Calculated properties

formula & symmetry & theory & cell volume per atom [Å^3/atom] \\
\hline
SrNbVO₆ & P2₁/c, #14 & r²SCAN & 16.8 \\
Mn₆TeO₁₂ & R-3, #148 & r²SCAN & 10.3 \\
Mg₃IrO₆ & P2₁/c, #14 & r²SCAN & 10.1 \\
Sr3VO5 & Pcca & r2SCAN+U & 14.2 \\